Q: What does r2SCAN give for Cu (space group Fm3̄m, #225) (one-dimensional strain normal to (100), laterally clamped)?
A: The longitudinal stiffness coefficient in the linear elastic regime is 202 GPa.